DFT results

baddeleyite-type hafnium oxide, Ta in an interstitial position, spin-polarized, total moment 0 μB at charge state +3 and 1 μB at charge state +2 / DFT (r2SCAN) (remark: the spin is unsure; a lower electronic state was found; the host also self-traps holes; such values missed their lab check) / luminescence band width at 0 K for capture of a hole by the defect with charge +2: 0.46 eV
α-quartz silica (space group P3_221, #154), Ag in an interstitial position, μ_tot(q = 0) = 1 μB, μ_tot(q = -1) = 0 μB, q = 0 in a metastable atomic configuration / DD-r2SCAN (remark: one charge is never the lowest (negative U); such values missed their lab check) / luminescence band width at 0 K for capture of an electron by the defect with charge 0: 0.65 eV / luminescence band width at 0 K for capture of a hole by the defect with charge -1: 0.61 eV
β-silicon nitride, substitutional Sb on the N site, nitrogen site having 3 silicon neighbours, mean distance 1.74 Å, excess of spin-up over spin-down worth 1 μB at charge -3 and 0 μB at charge -4 / HISS (remark: it has rearranged away from the named sites; one charge is never the lowest (negative U); an unsure charge correction; such values missed their lab check) / luminescence band width at 0 K for capture of a hole by the defect with charge -4: 0.48 eV
diamond cubic Si (space group Fd-3m), S on Si's site next to interstitial Ni, net spin 0 μB at charge 0 and 1 μB at charge -1, in a metastable form at charge 0 / DD-r2SCAN (remark: it has rearranged away from the named sites; such values missed their lab check) / luminescence band width at 0 K for capture of an electron by the defect with charge 0: 0.11 eV / luminescence band width at 0 K for capture of a hole by the defect with charge -1: 0.11 eV